First-principles data

The Si_C-Ga_Si associate in 4H-SiC (4H polytype, charge 0, spin 1/2, on the hexagonal site of Si and the quasi-cubic site of C, about Cs symmetry, nucleus: C with 4 Si at 1.86 to 1.89 Å, 6.19 Å from the atom with the most spin, mean of 2 alike) was studied in DD-PBE0 on HSE06 geometries, where its isotropic ¹³C hyperfine coupling constant equals 6.08 MHz, its axial component b of the carbon-13 hyperfine tensor (A∥ = a + 2b) equals 3.30 MHz and its N↑ − N↓ in the atom's Voronoi cell equals 0.028 electrons.

Within PBEsol on HSE06 geometries, a W_C center in cubic diamond (C) (charge +1, spin 1/2, about D2d symmetry, nucleus: C with 4 C at 1.53 to 1.55 Å, 4.38 Å from the atom with the most spin, mean of 8 alike) is found to have an isotropic ¹³C hyperfine coupling constant of 1.68 MHz, an axial component b of the carbon-13 hyperfine tensor (A∥ = a + 2b) of 0.24 MHz and a N↑ − N↓ in the atom's Voronoi cell of 0.001 electrons.

Within PBEsol on HSE06 geometries, the O_N-C_B associate in c-BN (charge +1, spin 1/2, about C3v symmetry, nucleus: C with 3 N at 1.44 Å, part of the defect and with the most spin) is found to have an isotropic ¹³C hyperfine coupling constant of 144 MHz, an axial component b of the carbon-13 hyperfine tensor (A∥ = a + 2b) of 77.8 MHz and a N↑ − N↓ in the atom's Voronoi cell of 0.613 electrons.

Within PBEsol on HSE06 geometries, the Ga_Al-C_O associate in corundum (Al2O3) (charge 0, spin 1, about C1 symmetry, nucleus: C with 1 Ga at 1.90 Å and 3 Al at 1.94 to 2.13 Å, part of the defect and with the most spin) is found to have an isotropic ¹³C hyperfine coupling constant of 30.8 MHz, an axial component b of the carbon-13 hyperfine tensor (A∥ = a + 2b) of -32.1 MHz and a N↑ − N↓ in the atom's Voronoi cell of 1.337 electrons.